compound  case  theory  remark  electronic energy of the second transition state relative to the separated reactants (H-O forms, Si-H breaks, O-O breaks and H transfer) [kJ/mol]
oxidation of the Si–H bond of Si(OH)$_{3}$-H in aqueous H$_{2}$O$_{2}$/NH$_{3}$ solution  3 additional explicit water molecules, 1 M preassociated etchant, stepwise oxidation  ωB97M-V/SMD//B3LYP-D4  this method missed its lab check; probably too high, as this functional overestimates saddles with a long O-O bond  19.2